DFT results

crystal; system; theory; remark; result
amorphous HfO2 on amorphous SiO2; "interstitial H (charge +1; 5.7 Å into the amorphous SiO2 from the interface; nearest its centre are H at 0.0 Å, O at 1.0 Å and O at 1.9 Å) in a stack"; PBEsol on HSE06 geometries; "atoms' shifts narrowly missed their lab check; one small model of the interface"; initial-state O 1s XPS shift produced by the defect at a single atomic site 3.4 Å from its center 1.07 eV
SiO2 on (111) silicon; "interstitial H (charge -1; 6.0 Å into the amorphous SiO2 from the interface; nearest its centre are H at 0.0 Å, Si at 1.5 Å and O at 2.2 Å) in a stack"; PBEsol on HSE06 geometries; "atoms' shifts narrowly missed their lab check; one small model of the interface"; "initial-state O 1s BE shift due to the defect for the atom with the 3rd highest of 3 distinct values 3.0 Å from its center -1.55 eV; initial-state O 1s BE shift due to the defect for the atom with the 2nd highest of 3 distinct values 3.0 Å from its center -0.72 eV; initial-state O 1s BE shift due to the defect for the atom with the highest of 3 distinct values 3.0 Å from its center -0.66 eV; initial-state Si 2p XPS shift produced by the defect at a single atomic site 3.4 Å from its center -0.57 eV; initial-state O 1s XPS shift produced by the defect at a single atomic site 3.4 Å from its center -0.43 eV; defect-induced Si 2p core-level binding energy shift (initial-state approximation, single atom at 3.6 Å from the defect centre, lower-valued of 2 groups there) -0.58 eV"
nitrided 4H-SiC/SiO2 stack with (0001) and (000-1) interfaces; "O vacancy (charge 0; 3.0 Å into the amorphous SiO2 from the interface at the Si face (0001) of 4H-SiC; nearest its centre are Si at 1.4 Å, Si at 1.5 Å and O at 1.9 Å) in a stack"; PBEsol on HSE06 geometries; "atoms' shifts narrowly missed their lab check; one small model of the interface"; "initial-state O 1s XPS shift produced by the defect at a single atomic site 3.0 Å from its center 0.10 eV; initial-state O 1s XPS shift produced by the defect at a single atomic site 3.1 Å from its center 0.02 eV; initial-state Si 2p XPS shift produced by the defect at a single atomic site 3.1 Å from its center 0.12 eV; initial-state Si 2p XPS shift produced by the defect at a single atomic site 3.2 Å from its center 0.03 eV"